PET-OMat-S+D3(BJ) (machine-learned potential) predicts that triclinic RbCdSbBr₃Cl₃ in P1, #1 (-1.6% [100] uniaxial strain) has a strain energy of 0.407 meV per atom and a uniaxial stress σ (positive in tension) of -0.244 GPa.
CHGNet 0.3.0 (machine-learned potential) predicts that fluorite-type CoSi2 in Fm-3m (-2% uniaxial strain along [111]) has a strain energy of 1.219 meV per atom and a uniaxial stress σ (positive in tension) of -1.400 GPa.
WC predicts that rhombohedral ordered Si₀.₅Ge₀.₅ in R3̄m, #166 (biaxial ε_∥ = +3%, (112̄0) plane) has a strain energy of 20.88 meV per atom and a direction-averaged in-plane stress σ_ip (positive for tension) of 4.900 GPa.
MACE-MPA-0 (machine-learned potential) gives HfZrV10 in C2/m (+1.6% biaxial strain in the (001) plane) a strain energy of 3.501 meV per atom and a direction-averaged in-plane stress σ_ip (positive for tension) of 2.349 GPa.
PET-OMAD-S (machine-learned potential) predicts that cubic Si₄C₃Ge in P4̄3m, #215 (biaxial ε_∥ = +1%, (001) plane) has a strain energy of 2.126 meV per atom and a direction-averaged in-plane stress σ_ip (positive for tension) of 2.680 GPa.
HISS gives Ni3SnN in Pm-3m (-1.5% biaxial strain in the (111) plane) (remark: doubtful: the k-mesh, or the interpolation on it, may be too coarse) a strain energy of -3.415 meV per atom and a direction-averaged in-plane stress σ_ip (positive for tension) of -0.104 GPa.
r2SCAN+SOC predicts that trigonal TiSi₄TaC₆ in P3m1, #156 (biaxial ε_∥ = -1.2%, (101̄0) plane) has a strain energy of 4.862 meV per atom and a direction-averaged in-plane stress σ_ip (positive for tension) of -5.815 GPa.
SevenNet-0 (machine-learned potential) predicts that orthorhombic In₃Al₂P₄Sb in Imm2, #44 (-1.6% [100] uniaxial strain) has a strain energy of 1.465 meV per atom and a uniaxial stress σ (positive in tension) of -1.132 GPa.